Computed values

Co on Ga's site in CuAu-ordered GaAlAs2 (P-4m2) (an ordered alloy) was studied in DFT (r2SCAN), where its nearest-neighbour Co–As distance, charge state -1 equals 2.39 Å and its off-center distance of the Co dopant, charge state -1 equals 0.02 Å.